* B diffusion along the Rh(111)/N-terminated WC-type TaN(0001) coincidence interface, lattices matched 16:13 by surface cells, in-plane rotation 13.9°, TaN lattice strained to fit by 1.5% and 1.5%: DFT (PBEsol) (remark: the same calculation in r2SCAN missed its lab check; an idealized interface) energy of the substitutional B above the most stable state of B there 0.16 eV, energy of the interstitial B above the most stable state of B there 0.00 eV